Simulation summary

CoAg (space group #129), lattice fixed to that of CoPt by HISS -> electronic density of states near the Fermi level (within about 0.2 eV) 0.314 states/eV per atom, spin polarization near E$_F$ -40.90 %, largest single-site spin moment (m$_{max}$) 2.025 μ_B
Au$_4$InSb$_3$ (space group #65), under biaxial strain of +1.5% in the (010) plane, other dimensions fixed by r²SCAN -> electronic density of states near the Fermi level (within about 0.2 eV) 0.449 states/eV per atom, elastic strain energy 6.524 meV/atom, mean biaxial stress (tension positive) 2.852 GPa
Mn2AlGa (space group P4/mmm), on the lattice of Mn2CuGa by LDA -> electronic density of states near the Fermi level (within about 0.2 eV) 0.676 states/eV per atom, mean Fermi velocity ⟨v$_F$⟩ 3.541 10⁵ m/s, spin polarization near E$_F$ -0.33 %, largest single-site spin moment (m$_{max}$) 1.973 μ_B, magneto-crystalline anisotropy energy per atom (positive values indicate an easy axis) 0.021 meV/atom, K$_u$ 0.293 MJ/m³
PdAu$_6$Sn (space group #139), lattice fixed to that of PdAu$_6$Ga by PBEsol -> electronic density of states near the Fermi level (within about 0.2 eV) 0.242 states/eV per atom, Hill shear modulus 42.91 GPa, VRH Young's modulus 120.3 GPa, second-order elastic constant C$_{11}$ 240.4 GPa, second-order elastic constant C$_{12}$ 201.6 GPa, second-order elastic constant C$_{13}$ 179.5 GPa
NbW$_2$Ge$_2$Si$_4$ (space group #42) by WC -> electronic density of states near the Fermi level (within about 0.2 eV) 0.287 states/eV per atom
La2RhPt3Pb4 (space group P-4m2) by r2SCAN+rVV10 (remark: doubtful) -> electronic density of states near the Fermi level (within about 0.2 eV) 0.622 states/eV per atom
Cr$_6$Al$_2$O (space group #164) by r²SCAN -> electronic density of states near the Fermi level (within about 0.2 eV) 0.772 states/eV per atom
Y4N3 (space group R-3m), at 4 GPa by PBEsol -> electronic density of states near the Fermi level (within about 0.2 eV) 0.220 states/eV per atom